Simulation summary

CoSi in P213, free-standing 0.51 nm thick (111) film, 8 atomic layers, unlike faces with the top one Co-terminated and cut 0.71 Å above the next Si layer, 300 K, current along [10-1] by RPBE on rescaled r²SCAN geometries (remark: not checked against measurements; a lower magnetic state may have been missed; functionals differ widely on its moments) => Sharvin conductance per unit width 2.09 G₀/nm, ballistic conductance normalised to cross-sectional area 0.314 ×10¹⁵ S/m², ballistic conductance per unit area relative to bulk 4.17, conductivity normalised by its bulk value at the same constant τ 3.87, majority-spin fraction of the ballistic conductance 51 %
TiN in Fm-3m, free-standing 0.64 nm thick (100) film, 3 atomic layers, with 5.6 N atoms/nm² adsorbed in an ordered layer on the top face, 300 K, current along [001] by r²SCAN (remark: not checked against measurements; the adsorbed layer is unstable against desorbing as molecules) => Sharvin conductance per unit width 6.93 G₀/nm, ballistic conductance normalised to cross-sectional area 0.846 ×10¹⁵ S/m², ballistic conductance per unit area relative to bulk 0.751, conductivity normalised by its bulk value at the same constant τ 0.580, ballistic conductance normalised by that of the bare film for the same transport direction 0.790
Rh in Fm-3m, isolated 0.88 nm thick (111) slab, 4 monolayers, 300 K, transport along [10-1] by PBEsol + non-self-consistent spin-orbit coupling on rescaled r²SCAN geometries (remark: not checked against measurements) => ballistic conductance per width G/W at -0.2 eV relative to the Fermi level 22.3 G₀/nm, ballistic conductance per width G/W at -0.1 eV relative to the Fermi level 21.7 G₀/nm, ballistic conductance per width G/W at +0.1 eV relative to the Fermi level 20.3 G₀/nm, ballistic conductance per width G/W at +0.2 eV relative to the Fermi level 19.8 G₀/nm
Al in Fm-3m, free-standing 5.07 nm thick (111) film, 22 atomic layers, 300 K, current along [1-21] by r²SCAN (remark: not checked against measurements) => ballistic conductance per width G/W at -0.2 eV relative to the Fermi level 74.3 G₀/nm, ballistic conductance per width G/W at -0.1 eV relative to the Fermi level 74.2 G₀/nm, ballistic conductance per width G/W at +0.1 eV relative to the Fermi level 76.8 G₀/nm, ballistic conductance per width G/W at +0.2 eV relative to the Fermi level 79.7 G₀/nm
Ag in Fm-3m, isolated 0.47 nm thick (111) slab, 2 monolayers, 300 K, transport along [10-1] by PBEsol + non-self-consistent spin-orbit coupling on rescaled r²SCAN geometries (remark: not checked against measurements) => ballistic conductance per width G/W at -0.2 eV relative to the Fermi level 5.73 G₀/nm, ballistic conductance per width G/W at -0.1 eV relative to the Fermi level 5.94 G₀/nm, ballistic conductance per width G/W at +0.1 eV relative to the Fermi level 6.12 G₀/nm, ballistic conductance per width G/W at +0.2 eV relative to the Fermi level 6.01 G₀/nm
Cu in Fm-3m, free-standing 1.86 nm thick (111) film, 9 atomic layers, with 9 O atoms/nm² adsorbed in an ordered layer on the top face, 300 K, current along [1-21] by r²SCAN (remark: not checked against measurements; magnetic here, unlike the bulk, perhaps spuriously; functionals differ widely on its moments) => ballistic conductance per width G/W at -0.2 eV relative to the Fermi level 21.0 G₀/nm, ballistic conductance per width G/W at -0.1 eV relative to the Fermi level 21.9 G₀/nm, ballistic conductance per width G/W at +0.1 eV relative to the Fermi level 20.3 G₀/nm, ballistic conductance per width G/W at +0.2 eV relative to the Fermi level 20.5 G₀/nm
Mo in Im-3m, free-standing 2.9 nm thick (110) film, 13 atomic layers, 300 K, current along [1-1-1] by RPBE on rescaled r²SCAN geometries (remark: not checked against measurements) => Sharvin conductance per unit width 47.4 G₀/nm, ballistic conductance normalised to cross-sectional area 1.26 ×10¹⁵ S/m², ballistic conductance per unit area relative to bulk 1.03, conductivity normalised by its bulk value at the same constant τ 0.895
MoSi₂ in I4/mmm, isolated 0.78 nm thick (001) slab, 6-atomic-layer slab, both surfaces Si-terminated, unrelaxed spacing of 1.29 Å to the subsurface Mo layer, ordered F adlayer (9.7 atoms/nm²) on the top surface, T = 300 K, transport along [110] by r²SCAN (remark: not checked against measurements) => Sharvin conductance per unit width 4.99 G₀/nm, ballistic conductance normalised to cross-sectional area 0.494 ×10¹⁵ S/m², ballistic conductance per unit area relative to bulk 4.39, conductivity normalised by its bulk value at the same constant τ 3.32